DFT results

DFT-HSE06 gives indium on the zirconium site in m-zirconium(IV) oxide (charge +1, spin 1, about C1 symmetry, nucleus: O with 2 Zr at 2.08 to 2.13 Å and 1 O at 2.32 Å, 2.98 Å from the atom with the most spin) (remark: a lower, rearranged state exists) a ¹⁷O A-tensor eigenvalue of smallest magnitude of 25.5 MHz, a ¹⁷O A-tensor eigenvalue of intermediate magnitude of 27.0 MHz, a ¹⁷O HFC principal value A_ii (greatest in magnitude) of -124 MHz and a core spin-polarisation contribution to A_iso(¹⁷O) of 43.2 MHz.
DFT-HSE06 gives niobium on the hafnium site adjacent to the fluorine interstitial in baddeleyite-type hafnium(IV) oxide (charge +1, spin 1/2, about C1 symmetry, nucleus: O with 1 F at 2.09 Å, 3 Hf at 2.18 to 2.23 Å and 1 O at 2.23 Å, with the most spin) a ¹⁷O A-tensor eigenvalue of smallest magnitude of 51.0 MHz, a ¹⁷O A-tensor eigenvalue of intermediate magnitude of 51.3 MHz, a ¹⁷O HFC principal value A_ii (greatest in magnitude) of -297 MHz and a core spin-polarisation contribution to A_iso(¹⁷O) of 99.6 MHz.